Calculations on an O atom (bonded to 1 In, 2 Ga and 1 Zn at 1.89 to 2.42 Å) in amorphous InGaZnO4 with a low mass density of 5.24 g cm⁻³ (defect-free, quenched sample 2) with HSE06 on r²SCAN geometries (remark: such values missed their lab check; a learned potential made the glass) yield a ¹⁷O quadrupole coupling constant (C_Q) of -2.77 MHz.